First-principles data

formula & space group & theory & E_hull [meV atom⁻¹] & cohesive energy [eV atom⁻¹] & volumetric mass density [g/cc] & ΔHf (incl. SOC) [eV atom⁻¹] \\
\hline
Ba3TeO6 & Fm-3m & DFT-r2SCAN & 56 & 4.98 & 6.12 & -2.434 \\
Sr₂GaIrO₆ & P2₁/c, no. 14 & DFT-r2SCAN & 16 & 5.20 & 7.41 & -2.158 \\